DFT results

evGW0@r2SCAN gives rhombohedral TiNBr [R3̄m] (-0.75% biaxial strain in the (0001) plane) a computed Eg (direct) of 2.507 eV.
HSE06+D3(BJ) predicts that SnH3BCl5NSi [P21/m] has a computed Eg (direct) of 6.369 eV and a direction-averaged hole mass mh (harmonic mean) of 3.035 mₑ.
HSE predicts that rhombohedral SrB₂PbO₆ [R3̄] (+3% biaxial strain in the (0001) plane, other dimensions held) has a computed Eg (direct) of 3.954 eV, a strain energy of 18.71 meV atom⁻¹ and an average of the two in-plane principal stresses (tension taken as positive) of 7.789 GPa.
HSE06+D3(BJ) gives monoclinic C₄HClN₂S₂ [P2₁/c] (at 0.5 GPa) a computed Eg (direct) of 2.382 eV.